Calculated properties

Q: What does r2SCAN+rVV10 give for AcLaTh4 [P-3m1]?
A: The density is 10.62 g cm⁻³, the decomposition energy ΔE_d (compound minus competing phases) is 40 meV atom⁻¹, the cohesive energy per atom is 5.54 eV atom⁻¹ and the D(E_F) is 1.24 per eV per atom.

Q: What does DFT (r2SCAN) give for CGaTa2 MAX phase [P6_3/mmc]?
A: The density is 13.00 g cm⁻³, the decomposition energy ΔE_d (compound minus competing phases) is -11 meV atom⁻¹, the cohesive energy per atom is 7.17 eV atom⁻¹ and the D(E_F) is 0.38 per eV per atom.
When CGaTa2 (P63/mmc) is measured, the density is 13.05 g/cm³ (theoretical density from lattice parameters).

Task: estimate the r2SCAN+rVV10 result for As2Au3K3 [R-3m].
Answer: density 6.66 g cm⁻³, decomposition energy ΔE_d (compound minus competing phases) -53 meV atom⁻¹ and cohesive energy per atom 3.08 eV atom⁻¹

Task: estimate the r2SCAN+rVV10 result for ScInF6 [R-3].
Answer: density 4.06 g cm⁻³, decomposition energy ΔE_d (compound minus competing phases) 2 meV atom⁻¹ and cohesive energy per atom 5.08 eV atom⁻¹

Q: What does DFT (r2SCAN) give for Ba2Na2O2S4U [P-1]?
A: The density is 4.63 g cm⁻³, the decomposition energy ΔE_d (compound minus competing phases) is -31 meV atom⁻¹ and the cohesive energy per atom is 4.98 eV atom⁻¹.

Q: What does DFT (r2SCAN) give for KLiO4Y2 [P2/m]?
A: The density is 4.10 g cm⁻³, the decomposition energy ΔE_d (compound minus competing phases) is 52 meV atom⁻¹ and the cohesive energy per atom is 5.80 eV atom⁻¹.

Task: estimate the DFT (r2SCAN) result for InSe2Y [R-3m].
Answer: density 5.25 g cm⁻³, decomposition energy ΔE_d (compound minus competing phases) 36 meV atom⁻¹ and cohesive energy per atom 4.41 eV atom⁻¹

Q: What does DFT-PBE give for NiSn2Sr [Cmcm]?
A: The density is 6.38 g cm⁻³, the decomposition energy ΔE_d (compound minus competing phases) is -16 meV atom⁻¹, the cohesive energy per atom is 3.66 eV atom⁻¹ and the D(E_F) is 0.54 per eV per atom.

Task: estimate the DFT-PBE result for Ac2Ru [I4/mcm].
Answer: density 9.75 g cm⁻³, decomposition energy ΔE_d (compound minus competing phases) 124 meV atom⁻¹, cohesive energy per atom 4.74 eV atom⁻¹ and D(E_F) 1.19 per eV per atom

Q: What does DFT (r2SCAN) give for BaCu [Cmcm]?
A: The density is 4.71 g cm⁻³, the decomposition energy ΔE_d (compound minus competing phases) is 52 meV atom⁻¹, the cohesive energy per atom is 2.95 eV atom⁻¹ and the D(E_F) is 0.69 per eV per atom.

Task: estimate the DFT (r2SCAN) result for AsHf2PV2 [Cmmm].
Answer: density 10.02 g cm⁻³, decomposition energy ΔE_d (compound minus competing phases) 33 meV atom⁻¹, cohesive energy per atom 5.72 eV atom⁻¹ and D(E_F) 0.56 per eV per atom

Q: What does DFT-PBE give for BaRuSi [P4/nmm]?
A: The density is 5.04 g cm⁻³, the decomposition energy ΔE_d (compound minus competing phases) is -25 meV atom⁻¹, the cohesive energy per atom is 4.96 eV atom⁻¹ and the D(E_F) is 0.59 per eV per atom.